Computed values

Q: What does PET-OMat corrected by r2SCAN+rVV10, by classical dynamics give for Cl6 Er1 Na3 in P21/c, No. 14?
A: The log10 of the Na tracer diffusion coefficient (or its upper bound) at 600 K with 2% Na vacancies, from MD with a DFT-corrected potential is -7.06 cm²/s and the log₁₀ of the 600 K Na ionic conductivity σ (Na vacancy fraction 2%, may be an upper limit) is -2.37 log₁₀ of S/cm.

Q: What does PET-MAD corrected by r2SCAN, by classical dynamics give for Na2Ti3O7 in P21/m (remark: an upper limit)?
A: The log10 of the Na tracer diffusion coefficient (or its upper bound) at 600 K with 2% Na vacancies, from MD with a DFT-corrected potential is -7.22 cm²/s and the log₁₀ of the 600 K Na ionic conductivity σ (Na vacancy fraction 2%, may be an upper limit) is -2.43 log₁₀ of S/cm.